| Formula | Space group | Theory | Total magnetic moment per atom [μB per atom] |
|---|---|---|---|
| GaTeCl | P63mc | r²SCAN+rVV10 | 0.0 |
| tetragonal LiMg$_4$InSn | P4/mmm, No. 123 | PBEsol | 0.0 |
| Na2PtCl6 | P2_1/c | r²SCAN+rVV10 | 0.0 |
| Li2Tl2SiO4 | C2 | r2SCAN | 0.0 |
| monoclinic BaGa$_2$Ge$_2$O$_8$ | C2/c, No. 15 | r2SCAN | 0.0 |
| tetragonal ZrCuSnSb | P4/nmm, No. 129 | PBE | 0.0 |
| Heusler CuAuZn$_2$ | Fm-3m, No. 225 | PBEsol | 0.0 |
| tetragonal Th$_2$AsO$_3$ | I4/mmm, No. 139 | r2SCAN | 0.0 |
| orthorhombic LaSbS$_3$ | Pna2$_1$, No. 33 | r2SCAN | 0.0 |
| CsAg2Bi | R-3m | r²SCAN+rVV10 | 0.0 |
| tetragonal Ac$_2$Th$_2$O$_6$Te | I4/mmm, No. 139 | r2SCAN | 0.0 |
| cubic LiScPt | F-43m, No. 216 | PBE | 0.0 |